DFT-HSE06 predicts that Al5Ga3N8 (space group C222) (+1.5% uniaxial strain along [100]) has a longest distance from Ga to its first shell of neighbours of 2.101 Å and a mean transverse strain of -0.260 %.

DFT-HSE06 predicts that triclinic Ga4Cu2S6IBr (space group P1) (under 3 GPa) has a longest distance from Ga to its first shell of neighbours of 2.506 Å and a change in volume of -5.477 %.

DFT-r2SCAN predicts that β-silver gallium oxide ((100) in-plane biaxial strain of -1%) has a longest distance from Ga to its first shell of neighbours of 1.853 Å and a strain normal to the (100) plane of 1.776 %.

DFT-r2SCAN predicts that orthorhombic GaSr4Si3 (space group Pmm2) (+1% [001] uniaxial strain) has a longest distance from Ga to its first shell of neighbours of 2.550 Å and a mean transverse strain of -0.183 %.

DFT-HSE06 predicts that monoclinic AlGa6N2As5 (space group Cm) (-1.2% [010] uniaxial strain) has a longest distance from Ga to its first shell of neighbours of 2.444 Å and a mean transverse strain of 0.291 %.

DFT-r2SCAN predicts that orthorhombic GaInAg4 (space group Cmcm) ((100) in-plane biaxial strain of -1.5%) has a longest distance from Ga to its first shell of neighbours of 2.900 Å and a strain normal to the (100) plane of 1.188 %.

DFT-r2SCAN predicts that monoclinic Ga8Si3GeO4 (space group C2) ((100) in-plane biaxial strain of +1.5%) has a longest distance from Ga to its first shell of neighbours of 2.099 Å and a strain normal to the (100) plane of -1.046 %.

DFT-r2SCAN predicts that orthorhombic GaAlHgNi3 (space group Pmmm) ((001) in-plane biaxial strain of +0.5%) has a longest distance from Ga to its first shell of neighbours of 2.513 Å and a strain normal to the (001) plane of -0.616 %.

DFT-r2SCAN gives monoclinic Ga4SnS7 (space group Pc) ((001) in-plane biaxial strain of +2%) a longest distance from Ga to its first shell of neighbours of 2.359 Å and a strain normal to the (001) plane of -0.693 %.

HSE06+D3 gives AlGaS2Se (space group Cmc21) (+1.6% biaxial strain in the (010) plane) a longest distance from Ga to its first shell of neighbours of 2.387 Å and a strain normal to the (010) plane of -1.231 %.

HSE06+D3 predicts that monoclinic GaAlTe2 (space group Cm) ((001) in-plane biaxial strain of +3%) has a longest distance from Ga to its first shell of neighbours of 2.741 Å and a strain normal to the (001) plane of -1.718 %.

DFT-r2SCAN predicts that monoclinic GaInB2As4 (space group Cm) (under 10 GPa) has a longest distance from Ga to its first shell of neighbours of 2.432 Å and a change in volume of -8.694 %.

DFT-HSE06 gives orthorhombic GaIn4P3As2 (space group Imm2) a longest distance from Ga to its first shell of neighbours of 2.446 Å.

DFT-r2SCAN gives Ga3B3As4Bi2 (space group P3m1) (+3% uniaxial strain along [11-20]) (remark: doubtful: the result may have an error that comes from the set-up or the analysis) a longest distance from Ga to its first shell of neighbours of 2.455 Å.

DFT-r2SCAN gives orthorhombic Pb2GaAu2 (space group Cmc21) a longest distance from Ga to its first shell of neighbours of 3.351 Å.

DFT-r2SCAN gives monoclinic GaPdCa (space group P21/c) ((100) in-plane biaxial strain of +1%) a longest distance from Ga to its first shell of neighbours of 2.800 Å and a strain normal to the (100) plane of -0.966 %.